| formula | space group | theory | result |
|---|---|---|---|
| FeSeO3F | P2_1/c | hybrid DFT (HSE06) | maximum magnitude of the atomic-sphere moment μ(Fe) 4.04 μ_B; maximum magnitude of the atomic-sphere moment μ(O) 0.10 μ_B |
| NpNiBaO6 | C2 | hybrid DFT (HSE06) | maximum magnitude of the atomic-sphere moment μ(Ni) 0.89 μ_B |